Computed values

Compound; Case; Theory; Remark; Mean C nearest-neighbour bond length [Å]; Length of the shortest bond to carbon [Å]; Largest distance from C to a nearest neighbor [Å]; Shift of C away from its nominal lattice site [Å]; Magnetic moment per dopant atom [Bohr magnetons]; Average first-nearest-neighbor (1NN) distance at the host site prior to substitution [Å]
InAlP2 (P-4m2) with C on 12.5% of the In sites (1.4×10²¹ cm⁻³); ordered alloy, periodic array of neutral dopants, at the undoped r2SCAN lattice, site symmetry m; r²SCAN; "not checked against measurements; another form is close in energy, and other methods may prefer it"; 2.168; 1.884; 3.001; 0.62; 1; 2.538
cubic BN (F-43m) with a 3.12% C fraction on the B sublattice (2.7×10²¹ cm⁻³); periodically repeated neutral impurity with 3m point symmetry, at the pure host's r2SCAN lattice constants; r²SCAN; not checked against measurements; 1.606; 1.459; 2.047; 0.31; 1; 1.563